{"formula": "orthorhombic GdBiS3", "sg": "Pnma", "xc": "r2SCAN", "remark": "with most of the surface rearranged", "Wulff-averaged surface energy [J/m^2]": 0.38, "largest {hkl} Wulff area fraction [%]": 52, "flatness of the Wulff polyhedron": 1.06, "Wulff shape elongation": 1.65, "Wadell sphericity of the Wulff polyhedron": 0.86, "E_form (5 nm NP) [eV per atom]": -1.274}